DFT results

The initial uptake of tetrakis(tert-butoxo)hafnium after the inhibitor 3-hexyne (100 Pa; a layer with a one-molecule gap in each cell wherever it stays) on uncovered Cu(111) vs. NH2/NH-terminated amorphous Si3N4 (4.3 and 4.3 per nm² respectively) (precursor at 10 Pa) was studied in transition-state theory on rev-vdW-DF2//r2SCAN+rVV10 (no better than guessing on published processes) (remark: this method missed its lab check on sticking probabilities; first steps on ideal surfaces, not a film's selectivity; one patch of a glass that a learned potential made; the slab has a lower form; this approach missed its lab check on selectivity; uptake on Cu(111) is rough), where its log10 of the uptake selectivity for Cu(111) over Si3N4 (ratio of rates) at 150 °C equals -2.0 and its log10 of the uptake selectivity for Cu(111) over Si3N4 (ratio of rates) at 250 °C equals -13.5.